Calculated properties

| compound | space group | method | incompressibility [GPa] |
|---|---|---|---|
| Ru₂TiCrSrBa₂KO₁₂ | Cmme, No. 67 | r²SCAN+U | 175 |